[r2SCAN+rVV10] LiNiN in Pmma: maximum local magnetic moment = 0.55 μB, magnetic polarization J = 0.00 T, absolute spin polarisation at the Fermi level = 0.0 %, E(lowest non-FM order) − E(FM) = -8.4 meV per magnetic atom
[PBEsol] CaMgSi in P63/mmc: formation enthalpy = -0.39 eV atom⁻¹
[PET-MAD, by classical dynamics] ordered RbBa0.5Ca0.5F3 in P21, element: F, temperature: 800, vacancies: 0: activation energy of fluorine self-diffusion in the pristine crystal from universal-potential molecular dynamics = 0.39 eV
[HSE06] Rb2CdF4 in I4/mmm: calculated Eg = 5.89 eV